Simulation summary

According to r²SCAN, Ca4V2O9 (P-3c1) has an electron DOS mass m_de of 24 mₑ, a 300 K effective density of conduction-band states N_C of 2.9e+21 cm⁻³, an energy difference between the first and second conduction bands of 0.00 eV, a valence-band hole effective mass of 28 mₑ, a density-of-states mass m_d* for holes of 17 mₑ and an effective density of states for holes at room temperature of 1.7e+21 cm⁻³.
According to r2SCAN+U, Mn4O24P7 (P-1) has an electron DOS mass m_de of 3.4 mₑ, a 300 K effective density of conduction-band states N_C of 1.6e+20 cm⁻³, an energy offset of the next same-spin conduction band of 0.05 eV, an exchange splitting between the conduction band minima of the two spin channels of 1.28 eV, a valence-band hole effective mass of 4.1 mₑ and a density-of-states mass m_d* for holes of 2.9 mₑ.
At the r²SCAN level, MgZn3S4 (I-42m) shows an electron DOS mass m_de of 0.22 mₑ, a 300 K effective density of conduction-band states N_C of 2.6e+18 cm⁻³, an energy difference between the first and second conduction bands of 0.76 eV, a valence-band hole effective mass of 0.93 mₑ, a density-of-states mass m_d* for holes of 2.7 mₑ and an effective density of states for holes at room temperature of 1.1e+20 cm⁻³.
At the r2SCAN+U level, Mn3CrO6 (R-3) shows an electron DOS mass m_de of 2.5 mₑ, a 300 K effective density of conduction-band states N_C of 1e+20 cm⁻³, an energy offset of the next same-spin conduction band of 0.13 eV, an exchange splitting between the conduction band minima of the two spin channels of 1.87 eV, a valence-band hole effective mass of 4.4 mₑ and a density-of-states mass m_d* for holes of 4.5 mₑ.